Simulation summary

Crystal  Symmetry  lab value  Theory  Remark  Enthalpy of formation [eV atom⁻¹]
monoclinic intermetallic TaMoIr₁₀  C2/m  -  DFT-LDA  doubtful: it includes the strain energy of another functional's geometry  -0.31
monoclinic GeO₂  P2₁/c  GeO2 (phase not stated): formation enthalpy -580 kJ/mol, or -2.004 eV/atom (298 K)  hybrid DFT (HSE06)  doubtful: it includes the strain energy of another functional's geometry  -1.68
tetragonal intermetallic MgLaSn  I4/mmm  -  SevenNet-l3i5 (machine-learned potential)  -  -0.60
tetragonal intermetallic CaScGa  P4/nmm  -  hybrid DFT (HSE06)  -  -0.44
tetragonal RbKH₂F₄  I422  -  DFT (r2SCAN)  -  -2.41
tetragonal Pt₃Hf₃Ge₂C  I4̄m2  -  DFT (r2SCAN)  -  -0.54
W2MoSi6  Fmmm  -  PET-OMAD-S (machine-learned potential)  -  -0.50
cubic intermetallic ZnGa₂  Fm3̄m  -  hybrid DFT (HSE06)  -  0.05
rhombohedral nickel tin antimonide Ni₂SnSb  R3̄m  -  DFT (PBEsol)  -  0.02
trigonal silver thallium gallium oxide Ag₂TlGaO₄  P3̄m1  -  MACE-MPA-0 (machine-learned potential)  -  -0.91
tetragonal intermetallic ScAg₂Ga₂  I4/mmm  -  DFT (PBEsol)  -  -0.26
rhombohedral BiSn₂SbSe₅  R3m  -  BEEF-vdW  -  -0.36